clean (111) facet of Cu, reaction [C2F3O2]* + HfCl4 → Cl* + [C2F3O2]HfCl3* at a full inhibitor layer of CF3COOH (bound by CF3COOH → C2O2F3* + ½ H2; 6.1 per nm²), 1.48 nm² cell by rev-vdW-DF2//r2SCAN+rVV10 (remark: not checked against measurements; a chelated product may be lower) → reaction energy (from the separated reactants to the adsorbed products) -0.04 eV
SiF<sub>2</sub>(ads) → SiF(ads) + F(ads) on NiSi(010) (Ni/Si termination, b < a < c) by r2SCAN+rVV10//rev-vdW-DF2 (remark: not checked against measurements) → reaction energy (each species adsorbed separately) -0.42 eV
clean (0001) facet of Ru, reaction RuO4 → RuO3* + O* at a full inhibitor layer of 1,3-dimethylimidazol-2-ylidene (bound by IMe → C5H7N2* + ½ H2; 3.8 per nm²), 1.57 nm² cell by r2SCAN+rVV10 (remark: not checked against measurements; the inhibitors move aside, over an unknown barrier) → reaction energy (from the separated reactants to the adsorbed products) -3.23 eV
amorphous RuO<sub>2</sub> film on Ru(0001) bearing 3.8 OH/nm² (model of the native oxide on Ru), reaction [C2H3O2]* + MoCl5 → Cl* + [C2H3O2]MoCl4* at a full inhibitor layer of acetic acid (bound by AcOH + OH* → C2H3O2* + H2O; 3.8 per nm²), less one molecule per cell,, 1.57 nm² cell by optB88-vdW//r2SCAN+rVV10 (remark: not checked against measurements; its electronic state is in doubt; one patch of a glass that a learned potential made; other bonds change too; the reference layer relaxed to a lower form) → reaction energy (from the separated reactants to the adsorbed products) -2.22 eV